PBEsol on HSE06 geometries gives a Fe_Ge center in tetragonal germania (charge -1, spin 5/2, about D2h symmetry, nucleus: Ge with 6 O at 1.84 to 1.93 Å, 2.87 Å from the atom with the most spin, mean of 2 alike) a ⁷³Ge quadrupolar coupling constant of -22.6 MHz and an integrated spin magnetization in the atom's Voronoi volume of 0.005 electrons.

DD-PBE0 on HSE06 geometries gives a Zr_Al-Ge_Al pair in alpha-aluminum oxide (charge +1, spin 1/2, about C3 symmetry, nucleus: Ge with 3 O at 1.82 Å, part of the defect and with the most spin) (remark: this charge is never the stable one) a ⁷³Ge quadrupolar coupling constant of 20.8 MHz and an integrated spin magnetization in the atom's Voronoi volume of 0.386 electrons.